{"formula": "H2O4RbTa", "sg": "Ama2", "xc": "G0W0 from r2SCAN", "G0W0-corrected r2SCAN minimum direct band gap [eV]": 5.76, "smallest vertical gap minus band gap by single-shot GW on r2SCAN orbitals [eV]": 0.61}
{"formula": "K2S3Ti", "sg": "Imm2", "xc": "G0W0 from r2SCAN", "G0W0-corrected r2SCAN minimum direct band gap [eV]": 3.03, "smallest vertical gap minus band gap by single-shot GW on r2SCAN orbitals [eV]": 0.00}
{"formula": "KTaO2(OH)2", "sg": "Ama2", "xc": "G0W0 from r2SCAN", "G0W0-corrected r2SCAN minimum direct band gap [eV]": 5.58, "smallest vertical gap minus band gap by single-shot GW on r2SCAN orbitals [eV]": 0.29}
{"formula": "LiBe2AlS4", "sg": "I-4", "xc": "G0W0 from r2SCAN", "G0W0-corrected r2SCAN minimum direct band gap [eV]": 5.03, "smallest vertical gap minus band gap by single-shot GW on r2SCAN orbitals [eV]": 0.00}